First-principles data

Compound & Space group & Case & Method & Volume [Å³/atom] \\
\hline
NiPd5Si3 (nickel palladium silicide) & I-4m2, No. 119 & uniaxial strain ε = -1.5% along [100] & PBEsol & 15 \\
intermetallic Ni3AuZn & C2/c, No. 15 & - & HSE06 & 12 \\
D022 niobium trialuminide & - & -2% equibiaxial strain in (110) & r²SCAN & 15 \\
Sn4S3Te & Cmmm, No. 65 & under 8 GPa pressure & r²SCAN & 23 \\
Mo3S4Te2 & P3m1, No. 156 & -1% equibiaxial strain in (0001) & r2SCAN+D3(BJ) & 20 \\
intermetallic Cu4Al5 & P-1, No. 2 & - & PBEsol & 14 \\
Zr3TiO8 (zirconium titanium oxide) & Pmm2, No. 25 & - & r²SCAN & 11 \\
intermetallic Pt6GaSn & Fm-3m, No. 225 & under 3 GPa pressure & PET-MAD-S 1.6 (machine-learned potential) & 15 \\